Computed values

Task: estimate the HSE06 result for a Ni–Al defect pair (Ni_i–Al_Si) in diamond cubic Si (charge 0, spin 1/2, about Cs symmetry, nucleus: Si with 4 Si at 2.36 Å, 5.88 Å from the atom with the most spin, mean of 2 alike) (remark: the isotropic part lacks core polarization).
Answer: principal ²⁹Si hyperfine value (smallest in size) -8.84 MHz, principal ²⁹Si hyperfine value (middle in size) -9.24 MHz and principal ²⁹Si hyperfine value (largest in size) -15.2 MHz